We ran DFT (PBEsol) on a lone Ir ad-atom on Mo(110) (remark: the same calculation in r2SCAN+rVV10 missed its lab check on barriers) and found that its E$_{a}$ for hopping along the fast-diffusion direction is 0.811 eV.
We ran RPBE on a single Ru adatom on Cu(111) with Mo in a quarter of its top layer (remark: not checked against measurements; the adatom is metastable, as it's lower once it enters or rearranges the surface; it may sink or react before it hops; the added element's arrangement is assumed) and found that its E$_{a}$ for hopping along the fast-diffusion direction is 0.894 eV and its activation energy for adatom exchange with a surface atom is 0.663 eV.
When a single Al adatom on Si(111), with one Cl on each top Si atom is calculated with DFT (PBEsol) (remark: the same calculation in r2SCAN+rVV10 missed its lab check on barriers), the E$_{a}$ for hopping along the fast-diffusion direction is 0.185 eV.
We ran RPBE on a single Cu adatom on W(110) with Al in a quarter of its top layer (remark: not checked against measurements; the added element's arrangement is assumed) and found that its E$_{a}$ for hopping along the fast-diffusion direction is 0.439 eV.
We ran rev-vdW-DF2 on a single iridium atom on the ruthenium (0001) surface covered by a full monolayer of hydrogen at fcc hollow sites (remark: the same calculation in r2SCAN+rVV10 missed its lab check on barriers; the adatom is metastable, as it's lower once it enters or rearranges the surface; it may sink or react before it hops) and found that its E$_{a}$ for hopping along the fast-diffusion direction is 1.047 eV.
We ran RPBE on a lone O ad-atom on Ta(110) (remark: the same calculation in r2SCAN+rVV10 missed its lab check on barriers) and found that its E$_{a}$ for hopping along the fast-diffusion direction is 0.449 eV.